| Crystal | Symmetry | Method | Intensity reflection coefficient at 450 nm [%] | Intensity reflection coefficient at 550 nm [%] | Intensity reflection coefficient at 633 nm [%] | Intensity reflection coefficient at 650 nm [%] |
|---|---|---|---|---|---|---|
| ScCd₇ | Cmcm | DFT (r2SCAN) | 67 | 64 | 66 | 67 |
| Sc₆Mg₂N | Fm3̄m | DFT (r2SCAN) | 38 | 50 | 60 | 60 |
| Sr₃Rh₇Sn₂ | R3̄m | DFT (r2SCAN) | 55 | 60 | 62 | 63 |
| Ca₄Al₃Si | Pmm2 | DFT (r2SCAN) | 43 | 46 | 58 | 56 |